DFT results

[ωB97M-V//ωB97X-D3(BJ)] gaseous MoCpF, name: (cyclopentadienyl)fluoromolybdenum: Mo 4d share of the orbital emptied by vertical ionization = 85 %, C 2p share of the orbital emptied by vertical ionization = 14 %, root-mean-square radius of the orbital emptied by vertical ionization = 1.4 Å
[HSE06 ΔSCF on r2SCAN geometries] a-InGaZnO (In:Ga:Zn = 2:1:1), O atom (neighbours Zn at 1.94 Å (which has 4 O), In at 2.07 Å (5 O), In at 2.19 Å (6 O), Ga at 2.32 Å (5 O)), pristine structure from quench run 1 (remark: not checked against measurements; a learned potential made the glass): core-level O 1s binding-energy shift (relative to its element's mean in the defect-free film) = -0.36 eV
[RPBE ΔSCF on r2SCAN+rVV10 geometries] 1 ML H(fcc)/Ru(0001), O atom (in C4H10AlO; bonded to C and Al, and to Ru of the surface) of reacted AlMe2(OiPr) (split into C4H10AlO (on Ru) and CH4 (with H from the slab, with no bond to the surface)), θ = 0.99 nm⁻² (remark: its lab check passed, but had no case like this; other products may be lower): core-level O 1s binding energy (from the Fermi level, calibrated to one measured line) = 530.72 eV
[r2SCAN+rVV10//rev-vdW-DF2] Al(N(CH3)2)2Cl* decomposition to Al(N(CH3)2)2* + Cl* on the Al termination of Al3Ti(110) (remark: this method puts whole depositions too far uphill): reaction energy (each species adsorbed separately) = 0.38 eV